Cl diffusion along the coincidence interface of Cu(111) with Al-terminated wurtzite AlN(0001), matched at 13:9 surface cells, rotated by 13.9°, AlN strained by -2.2% and -2.2% by r2SCAN meta-GGA (remark: this method missed its lab check; an idealized interface; may depend on the cell's width) → migration barrier of the pair of substitutional Cl and a vacancy on Cu sites (along [-101]) 1.37 eV, migration barrier of the pair of substitutional Cl and a vacancy on Cu sites (along [1-21]) 1.37 eV